Calculated properties

a regular Si-Si bond near the interface of SiO2 on Si(001) under 1.5% biaxial tension, 1.5 Å into the Si from interface 1, at a site bonded to 1 O + 3 Si, Fermi level at the VBM of Si / DFT (r2SCAN) (remark: one site in one model; not checked against measurements) / charge-state +2 formation energy measured from the as-built neutral site 2.28 eV / charge-state 0 formation energy measured from the as-built neutral site 0.00 eV